1. quadruple perovskite YCr₄Cu₃O₁₂: r2SCAN (remark: doubtful) formation energy -2.02 eV per atom